| Compound | Space group | System | Method | Remark | Result |
|---|---|---|---|---|---|
| amorphous TiSi2O6 | - | one triplet O2 molecule, at one cell's bottleneck, in a ring of 2 Ti, 4 Si and 6 O atoms, centred 1.97 Å from the nearest atom of the undisturbed glass, closest contact O to O 2.52 Å, at the transition state | r2SCAN+rVV10 | a learned potential made the glass; the search can miss sites where the gas takes an electron or reacts | harmonic wavenumber of the guest with the glass held still (highest mode) 1610 cm-1; harmonic wavenumber of the guest with the glass held still (2nd highest mode) 270 cm-1; harmonic wavenumber of the guest with the glass held still (3rd highest mode) 260 cm-1; harmonic wavenumber of the guest with the glass held still (4th highest mode) 180 cm-1; harmonic wavenumber of the guest with the glass held still (5th highest mode) 160 cm-1 |
| HfS2 in space group P-3m1 doped to 1.7×10²¹ cm⁻³ with Re on the Hf sublattice (11.1% of sites) | - | bulk layered crystal, periodic array of neutral dopants, at the undoped r2SCAN+rVV10 lattice, no spin-orbit coupling | r2SCAN on r2SCAN+rVV10 geometries | not checked against measurements; other states lie between the host-like edges | computed change in the band gap on doping (between the host-like band edges) -0.025 eV |
| H_i in the interfacial region of Si3N4 on Si(111) | - | 5.4 Å into the amorphous Si3N4 from interface 1, bonded to 1 N at charge +1, bonded to 1 Si at charge -1 | HISS | one site in one model; shallow levels aren't counted; its depth differs with its charge | stable charge with the Fermi level at the VBM of Si 1 e; stable charge with the Fermi level at the CBM of Si -1 e |
| gaseous Si2Me6 | - | name: hexamethyldisilane | G0W0@ωB97X-D3(BJ)//ωB97X-D3(BJ) | - | binding energy of occupied level 7 (counted from the highest, with levels of like energy grouped) 14.7 eV; binding energy of occupied level 8 (counted from the highest, with levels of like energy grouped) 16.3 eV |
| Pd in place of one Co atom 4.0 Å below the ferromagnetic Co(0001) surface | - | - | BEEF-vdW on rescaled rev-vdW-DF2 geometries | the same calculation in rev-vdW-DF2 missed its lab check on pure metals | substitution energy (Pd taken from solid Pd, Co returned to ferromagnetic solid Co) 0.42 eV |
| tungsten | Pm-3n, No. 223 | diffusion of interstitial Br | r2SCAN+rVV10 on rescaled r2SCAN geometries | not checked against measurements; the small cell strains the saddle, raising its energy | migration barrier for diffusion in three dimensions (without zero-point energy) 0.77 eV; migration barrier for diffusion in three dimensions (with zero-point energy from r2SCAN) 0.76 eV |
| F on O's site in amorphous Ga-Zn oxide (Ga:Zn = 1:2) | - | at an O site originally bonded to Ga at 1.85 Å, Zn at 1.97 Å, Zn at 2.02 Å, Zn at 2.12 Å | HISS | a learned potential made the glass; not checked against measurements; one site in one model | Fermi level, counted upwards from the conduction band minimum, at which the ion takes two electrons and parts into a neutral O vacancy and a distant ion (charge +1) -0.06 eV |
| excess Ca atom in non-crystalline Zr2Al2O7 | - | charge +2, mean over cells | HSE06 on r2SCAN geometries | not checked against measurements; a learned potential made the glass; a lower path may be missing | barrier to migrate 10 Å from its lowest site 4.28 eV |
| boron arsenide | F-43m, No. 216 | in shear on (110) along [001], other stresses relaxed | RPBE | not checked against measurements | engineering shear strain at the peak stress 23.2 % |
| bare zinc-blende ZnS(110) | - | recoil ejection of Zn from the surface, kick along the outward normal to the Zn atom, which has 3 Zn-S bonds to the surface and lies 0.56 Å below the highest atom, 1.22 nm² cell at 0 K, one trajectory after a recoil of 7.413 eV | r2SCAN molecular dynamics | - | greatest force pulling the Zn back 2.95 eV/Å; rise of the Zn at the greatest force 1.84 Å; angle of its flight from the normal (as the Zn comes clear) 51 degrees; kinetic energy of its lateral motion (as the Zn comes clear) 0.31 eV; kinetic energy of the slab (as the Zn comes clear) 1.13 eV; largest displacement in the slab (as the Zn comes clear) 0.51 Å |
| antipolar Pbca phase of Hf0.5Zr0.5O2 with Mg and Ta substituted on 6.25% and 12.5% of the cation sites, respectively | - | stress-free, one quasi-random Hf13Zr13Ta4Mg2O64 cell | HSE06 on r2SCAN+rVV10 geometries | not checked against measurements | computed band gap (counting any defect levels) 4.83 eV |
| P21/c monoclinic phase of HfO2 with Tm dopants at 6.25% of cation sites and charge-neutralizing O vacancies at 1.56% of sites | - | stress-free, one quasi-random Hf30Tm2O63 cell | r2SCAN meta-GGA | not checked against measurements | mean optical permittivity 4.49 |
| amorphous In-Zn oxide (In:Zn = 5:1) | - | O atom (neighbours Zn at 2.03 Å (which has 4 O), In at 2.15 Å (5 O), In at 2.28 Å (5 O), In at 2.32 Å (5 O); 2.6 Å from the defect) at an O vacancy (charge +2; the missing O was bonded to 4 In and 1 Zn; nearest metals Zn at 2.2 Å, In at 2.5 Å, In at 2.6 Å, In at 2.7 Å and In at 2.8 Å) | r2SCAN with a full core hole | such values missed their lab check; a learned potential made the glass | shift of the onset of the O K-edge absorption (relative to the same atom without the defect) -0.16 eV; shift of the centroid of the O K-edge absorption (relative to the same atom without the defect) 0.07 eV |
| amorphous ternary oxide containing gallium and zinc in a mole ratio of 1 to 5 | - | Zn atom (neighbours O at 1.93, 1.95 and 1.97 Å; H at 1.69 Å; nearest metal Zn at 2.63 Å; 1.69 Å from the defect) at interstitial H (charge -1; as H on metal; nearest metals Zn at 1.7 Å, Zn at 2.0 Å, Zn at 2.4 Å, Zn at 2.5 Å and Zn at 2.9 Å) | r2SCAN meta-GGA | not checked against measurements; a learned potential made the glass; usually not the lowest form at this charge; without the cell's charged background, about 0.2 eV higher per unit of positive charge; with the core hole its sign may differ | initial-state Zn 1s binding-energy shift (relative to its element's mean in the defect-free film) 0.14 eV; initial-state Zn 1s binding-energy shift (relative to the same atom without the defect) -0.15 eV |
| monoclinic hafnia | - | Si-on-Hf substitution next to a Nb-on-Hf substitution, charge 0, spin 1/2, about C1 symmetry, nucleus: O with 3 Hf at 2.11 to 2.24 Å and 1 Nb at 2.21 Å, 2.21 Å from the atom with the most spin | HSE06 hybrid DFT | - | isotropic ¹⁷O hyperfine coupling a 0.48 MHz; axial ¹⁷O hyperfine coupling b (A∥ = a + 2b) -3.96 MHz; quadrupole coupling eQVzz/h of ¹⁷O -1.06 MHz; field-gradient asymmetry η 0.53; net spin on the atom (in its Voronoi cell) 0.032 electrons; net p spin on the atom (in its PAW sphere) 0.008 electrons |
| hexagonal 4H-SiC(11-20), initially bare, with H adsorbed at 11.2 per nm² | - | 1.07 nm² cell | r2SCAN+rVV10 | - | mean Bader charge before the modification (surface Si bonded to 1 H of the added atoms) 2.75 e; mean Bader charge after the modification (surface Si bonded to 1 H of the added atoms) 2.89 e; mean length of the intact back bonds to C before the modification (surface Si bonded to 1 H of the added atoms) 1.794 Å; mean length of the intact back bonds to C after the modification (surface Si bonded to 1 H of the added atoms) 1.870 Å |
| a single Nb adatom on bare NiAl(110) | - | - | rev-vdW-DF2 | the same calculation in r2SCAN+rVV10 missed its lab check on metal adatoms | adsorption energy from the free atom (negative if bound) -4.816 eV |
| Hf(HBr)(NH2)Br3* fragmentation step giving Hf(NH2)Br3* + HBr* on a HfN(100) slab with an Hf/N mixed termination | - | - | optB88-vdW//rev-vdW-DF2 | the same calculation in rev-vdW-DF2 missed its lab check; freeing the products takes more than this barrier; a reactant or product has no intact minimum | activation barrier from the adsorbed reactant 0.19 eV |
| germanium-I | - | substitutional Pt dopant, at the measured lattice, charge 0, atom: Ge with 1 Pt at 2.38 Å and 3 Ge at 2.43 to 2.44 Å, 2.4 Å from the defect | r2SCAN meta-GGA | the ground state's spin is unsure | Bader charge of Ge (ground state) 0.07 e; change in the Bader charge of Ge (from the perfect crystal) 0.07 e |
| amorphous ternary oxide containing indium and zinc in a mole ratio of 1 to 5 | - | O atom (neighbours Zn at 1.99 Å (which has 4 O), Zn at 2.02 Å (4 O), Zn at 2.02 Å (4 O), In at 2.21 Å (5 O); 2.44 Å from the defect) at an O vacancy (charge +2; the missing O was bonded to 2 In and 2 Zn; nearest metals Zn at 2.0 Å, In at 2.4 Å, Zn at 2.6 Å, In at 2.9 Å and Zn at 3.3 Å) | HSE06 ΔSCF on r2SCAN geometries | not checked against measurements; a learned potential made the glass; without the cell's charged background, about 0.2 eV higher per unit of positive charge | core-level O 1s binding-energy shift (relative to its element's mean in the defect-free film) 0.25 eV |
| zircon (ZrSiO4) | - | Mn in an interstitial position, with the pure elements as reservoirs | HSE06 hybrid DFT | a lower state may be missing; a hybrid suits this metal reservoir poorly; not checked against measurements | formation energy with Fermi level in mid gap 1.41 eV; most stable charge with Fermi level in mid gap 2 e; formation energy with Fermi level at valence band top (charge +4) -7.67 eV; formation energy with Fermi level at valence band top (charge +3) -6.95 eV; formation energy with Fermi level at valence band top (charge +2) -5.05 eV; formation energy with Fermi level at valence band top (charge +1) -0.87 eV |
| I41/amd TiO2 (anatase) as a freestanding (110) slab 12 cation layers thick | - | with 3 H2O taken up on each face per 25 Å² cell | r2SCAN+rVV10 | not checked against measurements; some molecules are loosely bound and turn easily; sensitive to the arrangement of H | magnitude of the difference between its faces' vacuum levels 0.06 eV; change in ionisation energy from the bare film (from the bulk band edge, mean of both faces) -1.13 eV |
| clean β-Si3N4(0001) surface | - | Si atom (bonded to H and 3 Cl, and to N of the surface) of intact adsorbed SiHCl3, coverage 0.67 per nm² | r2SCAN ΔSCF on r2SCAN+rVV10 geometries | its lab check passed, but had no case like this; the surface is metastable, as it has a lower form; at best metastable, as a reacted form is lower | initial-state part of the Si 2p3/2 shift (relative to the substrate's own line) 2.77 eV |
| amorphous ternary oxide containing indium and gallium in a mole ratio of 1 to 1 | - | In atom (with a share of the trapped electrons; neighbours O at 2.09, 2.11 and 2.14 Å; nearest metal In at 2.76 Å; 1.99 Å from the defect) at an O vacancy with one H 3.4 Å away (charge -1; as H on metal; the missing O was bonded to 3 In and 1 Ga; the metals nearest to the vacant site are In at 1.5 Å, In at 2.0 Å, Ga at 2.2 Å, In at 3.3 Å and Ga at 3.6 Å) | r2SCAN meta-GGA | a learned potential made the glass; metals trap two of the electrons, and in HSE06 such forms are almost never as stable as charge +1 | gain of s electrons in the atom's sphere (relative to the same atom without the defect) 0.11 |